Simulation summary

ωB97M-V//ωB97X-D3(BJ) run on gaseous TiCl2(OEt), name: dichloro(ethoxo)titanium finished: Ti 3d component of the MO emptied upon vertical ionization = 79 %, Ti 4s component of the MO emptied upon vertical ionization = 12 %, contribution from outside the free atoms' occupied shells to the orbital emptied by vertical ionisation = 6 %, RMS radius of the orbital vacated by vertical ionization = 1.2 Å
ωB97M-V//ωB97X-D3(BJ) run on gaseous TiCl(NMe2)2, name: chlorobis(dimethylamido)titanium finished: Ti 3d component of the MO emptied upon vertical ionization = 80 %, Ti 4s component of the MO emptied upon vertical ionization = 13 %, contribution from outside the free atoms' occupied shells to the orbital emptied by vertical ionisation = 5 %, RMS radius of the orbital vacated by vertical ionization = 1.2 Å